[DFT-r2SCAN] Na2TiSiS5 (space group Cmc2_1): electrons per atom (filled shells, Ti 3d) = 2.6, band centre from the valence band top (filled shells, Ti 3d) = -2.44 eV, electrons per atom (filled shells, Si 3p) = 2.2, electrons per atom (filled shells, S 3p) = 4.8, band centre from the valence band top (filled shells, S 3p) = -2.38 eV
[DFT-r2SCAN] Cs2(NO2)(NO3) (space group Ima2): electrons per atom (filled shells, Cs 5p) = 6.0, band centre from the valence band top (filled shells, Cs 5p) = -7.26 eV, electrons per atom (filled shells, N 2p) = 2.2, band centre from the valence band top (filled shells, N 2p) = -7.32 eV, electrons per atom (filled shells, O 2p) = 4.5, band centre from the valence band top (filled shells, O 2p) = -3.92 eV
[DFT-r2SCAN] MgNb2O6 (space group Pbcn): electrons per atom (filled shells, Nb 4d) = 2.5, band centre from the valence band top (filled shells, Nb 4d) = -3.38 eV, electrons per atom (filled shells, O 2p) = 4.9, band centre from the valence band top (filled shells, O 2p) = -2.08 eV
[DFT-r2SCAN] TiPN3 (space group Amm2): electrons per atom (filled shells, Ti 3d) = 2.2, band centre from the valence band top (filled shells, Ti 3d) = -3.62 eV, electrons per atom (filled shells, P 3p) = 1.3, band centre from the valence band top (filled shells, P 3p) = -6.46 eV, electrons per atom (filled shells, N 2p) = 4.3, band centre from the valence band top (filled shells, N 2p) = -3.69 eV
[r2SCAN+rVV10] Ba3YScS6 (space group R-3c): electrons per atom (filled shells, Ba 5p) = 6.0, band centre from the valence band top (filled shells, Ba 5p) = -11.75 eV, electrons per atom (filled shells, Y 4d) = 1.8, electrons per atom (filled shells, Sc 3d) = 1.7, electrons per atom (filled shells, S 3p) = 5.1, band centre from the valence band top (filled shells, S 3p) = -1.47 eV
[r2SCAN+rVV10] Ag2BeCl4 (space group I-42m): electrons per atom (filled shells, Ag 4d) = 9.9, band centre from the valence band top (filled shells, Ag 4d) = -1.74 eV, electrons per atom (filled shells, Cl 3p) = 5.5, band centre from the valence band top (filled shells, Cl 3p) = -2.74 eV
[DFT-r2SCAN] Zn3GaB6PO12 (space group R3m): electrons per atom (filled shells, B 2p) = 1.1, band centre from the valence band top (filled shells, B 2p) = -6.77 eV, electrons per atom (filled shells, P 3p) = 4.5, band centre from the valence band top (filled shells, P 3p) = -1.15 eV, electrons per atom (filled shells, O 2p) = 5.0, band centre from the valence band top (filled shells, O 2p) = -4.33 eV
[r2SCAN+rVV10] K4US5 (space group I4): electrons per atom (filled shells, K 3p) = 6.0, band centre from the valence band top (filled shells, K 3p) = -12.68 eV, electrons per atom (filled shells, U 6d) = 2.9, electrons per atom (filled shells, U 5f) = 2.7, band centre from the valence band top (filled shells, U 5f) = -1.04 eV, electrons per atom (filled shells, S 3p) = 4.7